DFT results

## BaGa₂Br₆ (barium gallium bromide) in R3
r2SCAN+rVV10 results
n(Ba 5p) per atom summed over filled states: 6.0
barycentre of the filled part of the Ba 5p band referenced to the valence band edge E_v: -12.18 eV
n(Ga 4s) per atom summed over filled states: 1.1
barycentre of the filled part of the Ga 4s band referenced to the valence band edge E_v: -6.26 eV
n(Ga 4p) per atom summed over filled states: 1.7
n(Br 4p) per atom summed over filled states: 5.4

## K₂BeSiSe₄ in Fddd
r2SCAN+rVV10 results
electron effective mass m*: 1.20 m0

## K₄Al₃Si₃O₁₂Cl sodalite
r²SCAN results
rigidity modulus: 35.5 GPa
modulus of elasticity: 92.8 GPa
Poisson's ratio ν: 0.31
ρ: 2.28 g/cm^3
modulus of hydrostatic compression: 80.0 GPa
universal anisotropy index (5G_V/G_R + K_V/K_R − 6): 0.19

## LaSbTe in Pnma
r2SCAN+rVV10 results
lanthanum 5d density of states at the Fermi energy per eV per lanthanum atom: 0.012
lanthanum 4f density of states at the Fermi energy per eV per lanthanum atom: 0.008
antimony 5s density of states at the Fermi energy per eV per antimony atom: 0.003
antimony 5p density of states at the Fermi energy per eV per antimony atom: 0.052
tellurium 5s density of states at the Fermi energy per eV per tellurium atom: 0.001
tellurium 5p density of states at the Fermi energy per eV per tellurium atom: 0.082